Calculated properties

crystal  system  functional  remark  per-N average adsorption energy relative to gaseous NH3 minus 3/2 gaseous H2, negative if exothermic [eV]
a layer of atomic N on the ferromagnetic Ni(111) surface  4.2 N atoms/nm²  RPBE on rescaled rev-vdW-DF2 geometries  the same calculation in rev-vdW-DF2 missed its lab check on pure metals  0.97